{"formula": "2H-WSe2", "case": "Cl_Se-Mo_W complex, 2H polytype, at the measured lattice, charge +1, Cs symmetry", "xc": "DFT (r2SCAN)", "interatomic distance d_Cl–W from the defect Cl, averaged over 2 adjacent W atoms [Å]": 2.463, "net μ_spin [μ_B]": 0}